crystal, space group, case, functional, result
orthorhombic PdPtSi2, Pmn2_1, +1% biaxial strain in the (001) plane, r2SCAN meta-GGA, length of lattice vector a 3.599 angstrom; length of lattice vector b 5.635 angstrom; c-axis lattice parameter 5.955 angstrom; density 9.834 g/cm^3; mean nearest-neighbour distance 2.428 angstrom; minimum distance from Pd to its nearest neighbors 2.416 angstrom
tetragonal ScInN2, P4/mmm, -, DFT-LDA, frequency of the lowest Γ-point optical mode (negative values denote imaginary frequencies) 156.2 cm-1
rhombohedral MgInAlO4, R3m, -, DFT (PBEsol), effective mass of electrons 0.30 mₑ
monoclinic Ni5Te8, C2/m, -, PET-OMat-S (machine-learned potential), frequency of the lowest Γ-point optical mode (negative values denote imaginary frequencies) 57.41 cm-1
monoclinic Au2Ni3Sn2, C2/m, "+1.5% uniaxial strain along [001], other dimensions held", DFT (PBE), N(E) within ~0.2 eV of EF 0.667 states/eV per atom; strain energy per atom 1.656 meV atom⁻¹; tension-positive uniaxial stress 2.284 GPa
Pt6GeSi2, P-62m, +2% biaxial strain in the (0001) plane, PET-OMat-S (machine-learned potential), strain energy per atom 3.537 meV atom⁻¹; half-trace of the in-plane stress tensor (compression negative) 2.096 GPa
monoclinic PdNiSi2, P2_1/m, -0.75% biaxial strain in the (001) plane, DFT (PBEsol), N(E) within ~0.4 eV of EF 0.282 states/eV per atom; strain energy per atom 1.634 meV atom⁻¹; half-trace of the in-plane stress tensor (compression negative) -2.536 GPa
hexagonal NaNbS2, P6_3/mmc, -2.25% biaxial strain in the (0001) plane, rVV10, strain energy per atom 11.29 meV atom⁻¹; half-trace of the in-plane stress tensor (compression negative) -4.505 GPa